First-principles data

Within r2SCAN meta-GGA, a neutral Mo antisite on the Sn site in MoSn2 in I4/mcm, No. 140 (24-atom cell, Mo-rich) is found to have an E_f of 2.18 eV. Within DFT-LDA, a neutral Te self-interstitial in Cd2STe in P3m1, No. 156 (36-atom cell, from the pure elements) (remark: doubtful: it includes the strain energy of another functional's geometry) is found to have an E_f of 1.01 eV. A neutral Nb-on-Zr antisite in ZrNbMo in Imma (36-atom cell, from the pure elements) was studied in r2SCAN meta-GGA, where its E_f equals 0.35 eV. Within SCAN, a neutral Ag vacancy in CsAgSiAs2 in C2/m, No. 12 (30-atom cell, from the pure elements) (remark: doubtful: it includes the strain energy of another functional's geometry) is found to have an E_f of 0.88 eV. A neutral Al antisite on the Mg site (site 2 of 2) in Mg3Ag12Al in P4/mmm, No. 123 (32-atom cell, from the pure elements) was studied in DFT (PBEsol), where its E_f equals 0.35 eV. The neutral H interstitial in LaRuRhAs2 in I-4m2, No. 119 (25-atom cell, from the pure elements) was studied in r2SCAN meta-GGA, where its E_f equals 0.40 eV. A neutral La vacancy (next to 3 Bi and 3 Te) in La6Bi3SbTe2 in C2/m, No. 12 (36-atom cell, from the pure elements) was studied in r²SCAN+D3(BJ) (remark: doubtful: it includes the strain energy of another functional's geometry), where its E_f equals 3.00 eV. A neutral Li-on-Cd antisite in Li4CdP2 in R-3m (28-atom cell, from the pure elements) was studied in WC (remark: doubtful: it includes the strain energy of another functional's geometry), where its E_f equals 0.23 eV. Within r2SCAN meta-GGA, a neutral Al antisite on the Au site in HfAuAl in F-43m, No. 216 (48-atom cell, from the pure elements) is found to have an E_f of 3.03 eV. A neutral Ge antisite on the In site in BaInGe in P3m1, No. 156 (27-atom cell, from the pure elements) was studied in DFT (PBEsol), where its E_f equals 0.03 eV. A neutral Pd vacancy (site 4 of 4) in TaPd9Ga2 in P4/mmm, No. 123 (48-atom cell, from the pure elements) was studied in BEEF-vdW (remark: doubtful: it includes the strain energy of another functional's geometry), where its E_f equals 1.38 eV. Within HSE06+D3(BJ), a neutral Te vacancy (site 6 of 6) in BiInSb2Te6 in P1, No. 1 (30-atom cell, from the pure elements) (remark: doubtful: it includes the strain energy of another functional's geometry) is found to have an E_f of 2.28 eV.